Calculated properties

## Co3Fe2Ni4 (001) [C2/m, #12], 10.5 Å thick film
DFT-r2SCAN results
work function: 4.64 eV

## Mo2Se2Te4Ti [P3m1, #156], V_Te^{×} (site 1 of 4), 36 atoms per supercell
r2SCAN+rVV10 results
mean outward shift of the defect site's first shell of neighbours: -0.078 Å
largest shift of a host atom: 0.103 Å